{"compound": "NbV3O8", "space_group": "Pmma", "method": "r2SCAN+U", "theoretical bandgap [eV]": 0.53}
{"compound": "SbTe", "space_group": "P-3m1", "method": "r2SCAN+rVV10", "D_calc [g/cm^3]": 6.39, "energy above the convex hull of competing phases [meV/atom]": 2, "cohesion energy [eV atom⁻¹]": 2.76, "DOS at the Fermi level [per eV per atom]": 0.018}
{"compound": "BaSr3O4", "space_group": "Pm-3m", "system": "temperature: 300", "method": "HSE06 hybrid DFT", "BTE-calculated κ_latt in the direction of easiest heat flow at 300 K (DFT-HSE06) [W/mK]": 3.79, "HSE06-BTE average κ_lat at 300 K with no isotope scattering [W/mK]": 3.80, "four-phonon scattering fraction for heat-carrying phonons at 300 K (BTE, HSE06) [%]": 18.7, "phonon mean free path at 50% cumulative lattice thermal conductivity at 300 K (BTE, HSE06) [nm]": 21.6, "300 K lattice thermal conductivity (LTC) along a from the Peierls–Boltzmann equation using HSE06 [W/mK]": 3.79, "κL along b at 300 K (BTE, HSE06) [W/mK]": 3.79}
{"compound": "Ag2MgGeS4", "space_group": "Pc", "system": "(230) surface", "method": "r2SCAN meta-GGA", "remark": "perhaps lowered by a distortion", "surface energy [J/m^2]": 0.41}